## Y2ScZn6Al6 (space group Fmmm), uniaxial strain ∥ [001]: +1.2%
HSE06 results
electronic density of states near the Fermi level (within about 0.4 eV): 0.229 states/eV per atom
energy relative to the unstrained structure: 1.233 meV atom⁻¹
uniaxial stress σ (positive in tension): 1.687 GPa

## AgBiSb2Te4 (space group Pmmm)
AM05 results
remark: doubtful: it includes the strain energy of another functional's geometry
total-energy difference E − E(ordered I4/mmm): -4.616 meV atom⁻¹

## SiGe7P16 (space group R-3)
r²SCAN results
computed band gap: 0.0 eV

## C3H12InN (space group R3m), at 3 GPa
HSE06+D3 results
unit-cell parameter a: 8.747 angstrom
lattice constant c: 6.569 angstrom
density: 2.025 g/cm³
average nearest-neighbor distance: 1.259 angstrom
In-site bond length averaged over the 3 nearest neighbours: 1.713 angstrom

## TaPt7 (space group I4/mmm)
GFN1-xTB (tight binding) results
volume per atom: 17 Å^3/atom

## rhodochrosite (MnCO3) (space group R-3c), +2% uniaxial strain along [0001]
PBEsol results
net magnetization: 0.0 μB per atom

## Li7Cu (space group Cmmm), [010]–[100] shear strain: +1.5%
PBEsol results
average nearest-neighbor distance: 2.710 angstrom
shortest center-to-vertex distance in the Li coordination polyhedron: 2.602 angstrom
maximum first-shell Li–neighbour separation r_max: 3.354 angstrom

## AlGaN2 (space group P-3m1)
PBEsol results
strong-absorption onset (α = 10 μm⁻¹): 4.325 eV
reflectance (589 nm): 20.73 %
real part of the complex refractive index at 589 nm: 2.671
imaginary part of the refractive index at 589 nm: 0.000
real part of the complex refractive index at 193 nm: 3.476
imaginary part of the refractive index at 193 nm: 1.569